uncovered (0001) face of ruthenium, band of the rock of CH3 bonded to C (the 3rd highest in wavenumber of 4 such; 2 modes per cell) at the reacting site after the step ZnEt2 → ZnEt* + Et*, computational cell 1.0 nm² in area
functional: r2SCAN+rVV10
remark: such values missed their lab check in r2SCAN+rVV10; the product may have lower forms
harmonic vibrational frequency of the band's lowest mode: 990 cm^-1
ω_harm (highest mode of the band): 996 cm^-1

SiHCl₃ on EtCp-precovered (1.9 nm⁻²) Co/Si-terminated CoSi(100), slab area 1.56 × 10⁻¹⁴ cm² per cell
functional: RPBE//rev-vdW-DF2
remark: the same calculation in rev-vdW-DF2 missed its lab check on clean surfaces; it may split as it lands
binding energy to the surface (negative if bound): 0.39 eV

clean (110) surface of AlSb, reaction AsH2C(CH3)3(g) → AsHC(CH3)3* + H* (dissociative adsorption; AsHC(CH3)3 goes to the Al atom and H to the Sb atom) at two bonded surface atoms (bare Al and bare Sb), slab model with a 1.61 nm² lateral cell
functional: ωB97M-V//r2SCAN+rVV10
remark: not checked against measurements
energy of adsorption before reaction, with negative values for bound states: -1.21 eV
energy of reaction, from isolated reactants to product: -0.65 eV

amorphous In-Zn oxide (In:Zn = 2:1), In atom (bonded to 4 O; 2.57 Å from the defect) at interstitial H (charge +1; as a hydroxyl; nearest metals In at 2.6 Å, In at 2.6 Å, In at 2.6 Å, In at 2.7 Å and Zn at 2.8 Å)
functional: HSE06 on r2SCAN geometries
remark: such values missed their lab check, which had only other elements; a learned potential made the glass; includes a lasting rearrangement of the glass; the sign means little, as η is near 1
¹¹⁵In NQCC (C_Q): -423 MHz